Crystal, Space group, Case, Method, Remark, Result
gaseous Ir(EtCp)2, -, name: bis(ethylcyclopentadienyl)iridium, PBE0-D3(BJ)//ωB97X-D3(BJ), not checked against measurements, vertical ionization potential 4.49 eV; adiabatic IP 3.73 eV; AEA 0.51 eV; anion vertical detachment energy 1.31 eV
Sb-doped wurtzite GaN with Sb on 25% of cation sites, -, "unstressed, one Ga₃₆Sb₁₂N₄₈ SQS, uniform polarity inversion across the flat-layer hexagonal state", HSE06 on r2SCAN+rVV10 geometries, an electronic state is unsure, theoretical band gap (at the transition state) 1.1 eV
the coincidence interface of C54 TiSi2(001) with bcc Ta(110), -, "matched at 6:15 surface cells, rotated by 10.7°, Ta strained by 1.6% and 0.2%, with a the shortest axis and c the longest", GGA-PBEsol, not checked against measurements; an idealized interface; its electronic or magnetic state is unsure, work of separation between the interfacial TiSi₂ layer and the rest of the TiSi₂ 3.33 J/m²
clean (100) surface of silicon with p(2×2) ordering of buckled dimers, -, "C atom (bonded to H, O and 2 C) of intact adsorbed AlMe2(OiPr), coverage 0.85 × 10¹⁴ cm⁻²", r2SCAN ΔSCF on r2SCAN+rVV10 geometries, "not checked against measurements; at best metastable, as a reacted form is lower; less sure, as electrons probably drifted into a level that the hole pulls down", "ΔBE(C 1s) vs. C bonded to H, O and 2 C in AlMe2(OiPr)(g) -0.07 eV; final-state (screening) part of the C 1s shift (relative to C bonded to H, O and 2 C in gaseous AlMe2(OiPr)) -1.69 eV"
Ca2Ni12As7, P-6, r2SCAN structure, LAK + Boltzmann transport with a constant mean free path, the same calculation in r2SCAN missed its lab check; the mean Hall coefficient's sign depends on the scattering that is assumed; so anisotropic that a polycrystal's value can lie far from the mean, "Hall carrier concentration nH at 295 K (from the magnitude of the mean RH) 14.8 ×10²² cm⁻³; μ_Hall/ℓ (T = 295 K, MFP ℓ in nm) 0.234 cm2/V·s"
the gas-phase dissociation C6H5Cl⁺ → Ph + Cl⁺, -, parent molecule: chlorobenzene, ωB97M-V//ωB97X-D3(BJ), not checked against measurements, E_diss at 0 K 8.30 eV
amorphous SiO2 with 4.1 OH per nm², -, "band of the rock of CH3 bonded to N (the 2nd highest in wavenumber of 6 such; one mode per cell) at the reacting site after the step O-H* + SiMe2(NMe2)2 → O-SiMe(NMe2)2* + CH4, 1.5 nm² cell", r2SCAN+rVV10, "not checked against measurements; one small patch, and a learned potential made the glass; the product may have lower forms", infrared intensity per cell for polarization perpendicular to the surface 23 km/mol
4H-silicon carbide, P6₃mc, "Mo at an interstitial site, net magnetization 2 μB (q = +2), 1 μB (q = +1)", DD-r2SCAN + one-dimensional multiphonon theory with HSE06 coupling, "the spin is unsure; from an extrapolated curve; such values missed their lab check badly, and real capture can be far faster", "hole capture cross-section σp at room temperature via direct multiphonon emission, defect charge q = +1 before capture 9.6e-21 cm²"
elementary step SiCl₃F* + * → SiCl₃* + F* on Mo₃Si(110) with Si termination, -, -, rev-vdW-DF2, DFT didn't follow the whole path, "dTS(F-Si), breaking bond 1.64 Å; magnitude of the TS imaginary frequency with the slab atoms held fixed 84 1/cm; net charge on the adsorbate at the saddle point (Bader partitioning) -0.31 e; zero-point energy correction to the forward activation energy -0.03 eV"
a free-standing (111) film of 5 cation layers cut from polar orthorhombic (Pca21) HfO2, -, "polar axis c, with 1 NH3 taken up on each face per 45 Å² cell", r2SCAN on r2SCAN+rVV10 geometries, not checked against measurements, E(parent bulk) − E(monoclinic P21/c bulk) 61.7 meV per cation
gas-phase dissociative ionization e⁻ + InMe2(NEtMe) → InMe2 + NEtMe⁺ (rearranged) + 2 e⁻, -, -, ωB97M-V//ωB97X-D3(BJ), not checked against measurements, 0 K thermochemical threshold energy 7.86 eV
amorphous InGaZnO4, -, "O atom (bonded to 2 In, 1 Ga and 1 Zn; 3.22 Å from the defect) at interstitial H (charge +1; as a hydroxyl; nearest metals In at 2.6 Å, In at 2.7 Å, Ga at 3.0 Å, Ga at 3.0 Å and Zn at 3.4 Å)", LAK on r2SCAN geometries, such values missed their lab check; a learned potential made the glass, oxygen-17 quadrupolar coupling C_Q 2.63 MHz
"the aqueous conversion of [MoO2(C3H3O4)2(H2O)] (distorted octahedral, singlet, ligand bound by 3 carboxyl O, protonated at carboxyl O ×2) to [MoO2(C3H3O4)(C3H4O4)(OH)] (octahedral, singlet, ligand bound by 3 carboxyl O, protonated at carboxyl O ×3)", -, "balanced by liquid water; ligand, in any protonation state: malonate", LC-ωPBE-D3(BJ)/SMD//B3LYP-D4 with no outer waters, not checked against measurements, change in standard Gibbs free energy at 25 °C -4.2 kJ/mol
the aqueous cleavage of the Hf-N bond of Hf(OH)3-NHHf(OH)3 (a cluster model of the oxidised surface of a nitride of Hf) by OH⁻, -, "3 further explicit waters, etchant at 1 mol/L, hydrolysis", ωB97M-V/SMD//B3LYP-D4, "this method missed its lab check; the metal has fewer neighbors than in many solids, so may react far more easily than its film; the metal may hold too few waters; ωB97M-V's barriers on metals are below measured ones; forms with a further bridge, which can be much lower, were left out", "ΔG‡ component at 25 °C from the electronic energy in vacuum 44.4 kJ/mol; solvation contribution to the Gibbs free energy of activation (implicit solvent, 25 °C) 13.7 kJ/mol; vibrational zero-point term in the activation Gibbs energy at T = 25 °C -7.6 kJ/mol; finite-temperature enthalpy correction to the Gibbs free energy barrier (without ZPVE) at 25 °C 1.2 kJ/mol; entropic contribution (−TΔS‡) to the Gibbs free energy of activation at 25 °C -4.1 kJ/mol"
Sb interstitial in a-Al₂O₃, -, "total cell charge +3, mean over cells of the lowest-energy site", r2SCAN meta-GGA, a learned potential made the glass, QTAIM charge of Sb 1.97 e; net spin moment 0 Bohr magnetons
loss of Cl⁻ from BClI₂ on gas-phase electron attachment to leave neutral BI₂, -, -, CCSD(T)//ωB97X-D3(BJ), not checked against measurements, 0 K thermochemical threshold energy 1.35 eV